- CrIr3 (space group Pm-3m): DFT (PBE) shear modulus 217.2 GPa, Young's modulus 528 GPa
- AlAsO$_{4}$ (space group I4$_{1}$md, #109): DFT (r2SCAN) shear modulus 152.4 GPa, Young's modulus 375 GPa
- Sc6ZnAlO2 (space group Fm-3m): DFT (r2SCAN) shear modulus 81 GPa, Young's modulus 195 GPa
- Rb$_{2}$C$_{14}$(CO$_{3}$) (space group P$\bar{6}$, #174): r2SCAN+rVV10 shear modulus 65 GPa, Young's modulus 160 GPa
- MoBe2C2 (space group P-3m1): DFT (PBE) shear modulus 213 GPa, Young's modulus 501 GPa
- CoFeN$_{2}$ (space group I$\bar{4}$2d, #122): DFT (r2SCAN) shear modulus 50 GPa, Young's modulus 135 GPa
- Na$_{2}$BeP (space group P4/nmm, #129): DFT (r2SCAN) shear modulus 15.7 GPa, Young's modulus 37.8 GPa
- KZn4Sb3 (space group P4/mmm): r2SCAN+rVV10 shear modulus 10 GPa, Young's modulus 26 GPa
- AlTaO4 (space group Pnc2): DFT (r2SCAN) shear modulus 100 GPa, Young's modulus 261 GPa
- WNiSi (space group Cmcm, #63), no spin: DFT (r2SCAN) shear modulus 161 GPa, Young's modulus 408 GPa
- AgHgI3 (space group Cc): r2SCAN+rVV10 shear modulus 5 GPa, Young's modulus 14 GPa
- LiV2Ru4As (space group P4/mmm): DFT (r2SCAN) shear modulus 110 GPa, Young's modulus 285 GPa
- GdRu$_{2}$B$_{2}$ (space group Fddd, #70): DFT (r2SCAN) shear modulus 59 GPa, Young's modulus 160 GPa
- PdBi (space group Cmcm): DFT (r2SCAN) shear modulus 23 GPa, Young's modulus 65 GPa
- Ba$_{2}$ZnN$_{2}$ (space group I4/mmm, #139): r2SCAN+rVV10 shear modulus 25 GPa, Young's modulus 67 GPa
- LaTh$_{2}$H$_{6}$ (space group I4/mmm, #139): r2SCAN+rVV10 shear modulus 32 GPa, Young's modulus 86 GPa
- NaC$_{2}$N$_{3}$ (space group C2, #5): DFT (r2SCAN) shear modulus 20 GPa, Young's modulus 52 GPa
- MoFeP (space group Pnma, #62): DFT (r2SCAN) shear modulus 154 GPa, Young's modulus 391 GPa
- Na$_{2}$O$_{2}$ (space group P$\bar{6}$2m, #189): r2SCAN+rVV10 shear modulus 36 GPa, Young's modulus 91 GPa
- TmIrPt (space group Imma, #74): DFT (PBE) shear modulus 84 GPa, Young's modulus 219 GPa
- CaMn$_{3}$V$_{4}$O$_{12}$ (space group C2/m, #12): r2SCAN+U shear modulus 103 GPa, Young's modulus 265 GPa
- Ba$_{2}$Cu$_{3}$O$_{4}$Br$_{2}$ (space group I4/mmm, #139): DFT (r2SCAN) shear modulus 25 GPa, Young's modulus 65 GPa
- IrSbS (space group Pca2$_{1}$, #29): DFT (r2SCAN) shear modulus 98 GPa, Young's modulus 242 GPa
- YBiO4 (space group P2/c): DFT (r2SCAN) shear modulus 43 GPa, Young's modulus 116 GPa